Task: estimate the PBEsol result for SrV2O6 (C2/m).
Answer: formation energy from the elements -2.63 eV/atom

Q: What does rMS-RPBEl give for Co5PdHfGe4 (Amm2) (remark: doubtful: it includes the strain energy of another functional's geometry)?
A: The formation energy from the elements is -0.35 eV/atom.

Q: What does rVV10 give for a sheet of VSnPtS6 (vanadium tin platinum sulfide) (Cm) (1L)?
A: The formation energy from the elements is -0.49 eV/atom.

Task: estimate the HSE06 result for CdZn3Se3Te (R3m).
Answer: formation energy from the elements -0.75 eV/atom

Q: What does PBEsol give for Ga3AlCa4As4O4 (Cm)?
A: The formation energy from the elements is -1.70 eV/atom.

Task: estimate the TM result for TaYN2O (Pnma) (remark: doubtful: it includes the strain energy of another functional's geometry).
Answer: formation energy from the elements -2.02 eV/atom

Q: What does LDA give for V2CS2 (P-3m1) (remark: doubtful: it includes the strain energy of another functional's geometry)?
A: The formation energy from the elements is -0.93 eV/atom.

Task: estimate the MACE-MPA-0 (machine-learned potential) result for NiCu3Te2Se2 (Cmm2).
Answer: formation energy from the elements -0.13 eV/atom

Q: What does MACE-MPA-0 (machine-learned potential) give for Y5AuCu4 (P4/mmm)?
A: The formation energy from the elements is -0.37 eV/atom.

Q: What does OFR2 give for ZrPd2Al5 (I4/mmm) (remark: doubtful: it includes the strain energy of another functional's geometry)?
A: The formation energy from the elements is -0.71 eV/atom.

Task: estimate the LAK result for Rb3Na6Sb2AsO12 (I222) (remark: doubtful: it includes the strain energy of another functional's geometry).
Answer: formation energy from the elements -1.90 eV/atom

Task: estimate the HSE06 result for MnRuCoSn intermetallic (F-43m) (remark: doubtful: it includes the strain energy of another functional's geometry).
Answer: formation energy from the elements -0.20 eV/atom

Task: estimate the TM result for Sc4AgZn intermetallic (P4/mmm) (remark: doubtful: it includes the strain energy of another functional's geometry).
Answer: formation energy from the elements -0.16 eV/atom

Q: What does LDA give for Na5H4F (C2/m) (remark: doubtful: it includes the strain energy of another functional's geometry)?
A: The formation energy from the elements is -0.81 eV/atom.

Q: What does r2SCAN+rVV10+SOC give for MgPb4Se5 (magnesium lead selenide) (C2/m) (remark: doubtful: it includes the strain energy of another functional's geometry)?
A: The formation energy from the elements is -0.72 eV/atom.

Q: What does r2SCAN give for HfZrNb2Sn2 intermetallic (I4mm)?
A: The formation energy from the elements is -0.41 eV/atom.

Task: estimate the PET-OMat-S (machine-learned potential) result for Hf5Zr7Fe2Ni2 (C2).
Answer: formation energy from the elements -0.13 eV/atom

Q: What does r2SCAN give for Mg4MoW3N8 (magnesium molybdenum tungsten nitride) (Imm2)?
A: The formation energy from the elements is -1.11 eV/atom.

Q: What does rMS-RPBEl give for Ca5YAg3 intermetallic (Amm2) (remark: doubtful: it includes the strain energy of another functional's geometry)?
A: The formation energy from the elements is -0.17 eV/atom.

Task: estimate the PBEsol result for Mg2Ge2S3Te3 (Cm).
Answer: formation energy from the elements -0.40 eV/atom

Q: What does r2SCAN give for TiW2SiC4 (P3m1)?
A: The formation energy from the elements is 0.12 eV/atom.

Task: estimate the MACE-MPA-0 (machine-learned potential) result for CaTi2Ir2 intermetallic (I4/mmm).
Answer: formation energy from the elements -0.72 eV/atom

Q: What does SOGGA give for AgAu3Hg4Se3S (P1) (remark: doubtful: it includes the strain energy of another functional's geometry)?
A: The formation energy from the elements is -0.03 eV/atom.

Q: What does LDA give for InGaS3 (Cmc21)?
A: The formation energy from the elements is -0.73 eV/atom.